Simulation summary

Task: estimate the r²SCAN result for an extra B atom in amorphous Ta4N5 (in one cell, at the highest saddle of the easiest endless path, with nearby atoms N 1.43, Ta 2.16, Ta 2.28, Ta 2.52, Ta 2.64 Å away, without zero-point energy) (remark: not checked against measurements; for H in metallic glasses such barriers are mostly above the measured ones; a learned potential made the glass).
Answer: Q_perm per atom, from α-rhombohedral B 2.63 eV and activation energy for diffusion Qd 3.20 eV

Task: estimate the RPBE on rescaled r²SCAN geometries result for an additional He atom in a-TiN (in one cell, highest saddle point of the easiest endless diffusion path, with Ti neighbours at 1.86, 1.91, 2.22 and 2.27 Å, ZPE neglected) (remark: not checked against measurements; for H in metallic glasses such barriers are mostly above the measured ones; a learned potential made the glass).
Answer: solution energy plus diffusion barrier per atom, from He gas 3.36 eV and activation energy for diffusion Qd 2.04 eV

Q: What does PBEsol on rescaled r²SCAN geometries give for an additional S atom in a-TaN (single configuration, highest saddle point along the easiest infinite (percolating) pathway, N/Ta/Ta/Ta neighbours at 1.61/2.33/2.34/2.80 Å, no zero-point correction) (remark: not checked against measurements; the glass itself settled at a saddle, which makes this unsure; one hop may have a higher saddle; for H in metallic glasses such barriers are mostly above the measured ones; a learned potential made the glass)?
A: The activation energy Qp for permeation from gaseous triplet S2 on a per-atom basis is 2.63 eV.

Q: What does RPBE on rescaled r²SCAN geometries give for an additional F atom in a-Ru70Ta30 (in one cell, at the highest saddle of the easiest endless path, with nearby atoms Ru 2.06, Ta 2.07, Ru 2.17, Ta 2.61 Å away, without zero-point energy) (remark: not checked against measurements; an unconverged hop may be higher; for H in metallic glasses such barriers are mostly above the measured ones; a learned potential made the glass)?
A: The activation energy of permeability (per atom, from F2 gas) is 0.16 eV and the activation energy for diffusion Qd is 1.66 eV.

Q: What does PBEsol on rescaled r²SCAN geometries give for an additional He atom in a-WSi2 (one supercell, rate-limiting saddle of the lowest-barrier percolating path, Si at 1.68 and 2.10 Å and W at 2.92 Å nearby, without ZPE) (remark: not checked against measurements; for H in metallic glasses such barriers are mostly above the measured ones; a learned potential made the glass)?
A: The solution energy plus diffusion barrier per atom, from He gas is 3.82 eV and the activation energy for diffusion Qd is 2.64 eV.

Q: What does RPBE on rescaled r²SCAN geometries give for an additional B atom in a-TiSi (in one cell, at the highest saddle of the easiest endless path, with nearby atoms Si 1.97, Si 1.98, Ti 2.14, Ti 2.15, Ti 2.45 Å away, without zero-point energy) (remark: not checked against measurements; for H in metallic glasses such barriers are mostly above the measured ones; a learned potential made the glass)?
A: The Q_perm per atom, from α-rhombohedral B is 1.11 eV and the activation energy for diffusion Qd is 1.80 eV.

Q: What does PBEsol on rescaled r²SCAN geometries give for an additional O atom in a-Ti47N33O20 (averaged over structural models, ZPE neglected) (remark: not checked against measurements; a cell of the glass isn't fully settled; the settled glass's own saddles weren't calculated, which makes the barrier unsure; one hop may have a higher saddle; an unconverged hop may be higher; exchange with the host's own atoms wasn't searched, and may be easier; for H in metallic glasses such barriers are mostly above the measured ones; a learned potential made the glass)?
A: The activation energy Qp for permeation from gaseous triplet O2 on a per-atom basis is -1.92 eV.